First-principles data

With SevenNet-l3i5 (machine-learned potential), we obtain for LiNa2CuSe2 (P-6m2) (+1% biaxial strain in the (0001) plane) (remark: without LO-TO splitting) a top optical phonon of 408 cm⁻¹.
With LDA, we obtain for eta carbide (Fe2C) a density of states within about 0.2 eV of the Fermi level of 0.795 states/eV per atom, a spin polarisation near the Fermi level of -54.13 % and a largest spin moment on one atom of 1.703 μB.
With r²SCAN+D3(BJ), we obtain for Al2ZnGeO6 (No. 187) (under an applied pressure of 4.5 GPa) a change in volume of -3.252 %.
With GW (G₀W₀@PBEsol), we obtain for RbSbF6 (R-3) (+1.2% biaxial strain in the (10-10) plane) a computed smallest direct gap of 9.491 eV.
With PBE+U, we obtain for Mn3KRb2F9 (No. 194) a volume of 16.5 Å³ per atom.
Calculations on Cs2Rb2Se3S3 (No. 8) with PW91 yield a mean electron mass of 0.63 electron masses.
Calculations on BAlNAs (Pmc21) with PBEsol (remark: without LO-TO splitting) yield a top optical phonon of 881 cm⁻¹.
Calculations on RuMnO3 (No. 161) (+1% isotropic strain within the (0001) plane) with PBE yield a strain normal to the (0001) plane of -1.265 %.
With PW91, we obtain for NbTiPb2O6 (No. 123) (uniaxial [110] strain of -3%) a volume of 13.0 Å³ per atom.
Calculations on AlBN2 (P-6m2) (at 4 GPa) with r²SCAN yield a hole mass (harmonic mean over directions) of 1.805 m_e.
With r²SCAN, we obtain for CuRu (No. 187) a volume of 12.9 Å³ per atom.
Calculations on SnGe2N4 (No. 11) with PBE0@PBE yield a computed smallest direct gap of 3.251 eV.
Calculations on PtVTi2 (No. 225) with r²SCAN yield an elastic constant C12 of 113.8 GPa, an elastic constant C44 of 69.89 GPa, a largest spin moment on one atom of 1.553 μB, a Poisson's ratio (Hill average) of 0.309, a longitudinal speed of sound in a polycrystal of 5.259 km/s and a transverse speed of sound in a polycrystal of 2.766 km/s.
Calculations on PSe (No. 164) with PBE+D3(BJ) yield a density of 4.737 g/cm³, a mean distance to the nearest neighbour of 2.511 Å, a lattice constant a of 3.589 Å, a lattice constant c of 20.73 Å and a mean distance from the P site to its 6 nearest neighbours of 2.626 Å.
Calculations on BiSbI6 (No. 146) with HSE06@PBE yield a computed band gap of 2.73 eV.
With LDA, we obtain for AlIn2Sb3 (No. 119) (remark: doubtful: the gap is so narrow that the bands may be crossed or inverted) a computed smallest direct gap of 0.073 eV.